First-principles data

r2SCAN ΔSCF on r2SCAN+rVV10 geometries run on bare Cu(111) slab, Cl atom (bonded to W, and to Cu of the surface; one of 2 alike) of intact adsorbed WCl5, 1.14 nm⁻² coverage (remark: not checked against measurements; may be in another magnetic state) finished: core-level Cl 2p3/2 binding-energy shift (relative to Cl bonded to H in gaseous HCl, after adding the adsorbate-free surface's work function) = -4.79 eV, initial-state part of the Cl 2p3/2 shift (relative to Cl bonded to H in gaseous HCl, after adding the adsorbate-free surface's work function) = 0.52 eV, final-state (screening) part of the Cl 2p3/2 shift (relative to Cl bonded to H in gaseous HCl, after adding the adsorbate-free surface's work function) = -5.31 eV